Calculations on strontium metaniobate (P-31m) (-0.8% biaxial strain in the (0001) plane) with DFT-r2SCAN yield an elastic strain energy of 1.943 meV/atom and a mean biaxial stress (tension positive) of -2.519 GPa. With r2SCAN+rVV10, we obtain for MnGeO2 (Cmc2_1) (+2% biaxial strain in the (010) plane) (remark: doubtful) a harmonic average of the effective mass of holes over crystal directions of 1.638 m₀. With r2SCAN+rVV10, we obtain for Ni5In2 (Cccm) (+1.5% biaxial strain in the (001) plane) a D(E) averaged from about 0.4 eV below to about 0.4 eV above EF of 0.966 states/eV per atom, an elastic strain energy of 4.777 meV/atom and a mean biaxial stress (tension positive) of 3.870 GPa. With DFT-PBEsol, we obtain for BeMg3TeS3 (Amm2) a bulk modulus of 57 GPa. With WC, we obtain for Pb3Si (Pmma) a theoretical Eg of 0.00 eV. Calculations on Ni2AuZn (I4/mmm) (-2.25% biaxial strain in the (001) plane) with PBEsol+DMFT yield a largest persistent d-electron local moment in the paramagnet of 0.198 μ_B, a largest instantaneous d-shell moment m_inst of 0.970 μ_B and a quasiparticle mass renormalisation of 1.842. Calculations on CaCoIn (Pnma) (at 1 GPa) with DFT-r2SCAN yield a theoretical Eg of 0.00 eV. Calculations on In4C3 (R-3m) with DFT-r2SCAN yield a theoretical Eg of 0.00 eV. Calculations on Hf4Si2GeZn (P-6m2) with r2SCAN+SOC yield a ΔHf of -0.37 eV/atom. Calculations on Ga5AlP5As (P3m1) with DFT-PBEsol yield a ΔHf of -0.40 eV/atom. Calculations on BaSrPb2Se4 (P2/m) with DFT (LDA) yield a theoretical Eg of 1.25 eV. With DFT-r2SCAN, we obtain for TiCoIrAl (P4_222) a total magnetic moment per atom of 0.25 μB/atom.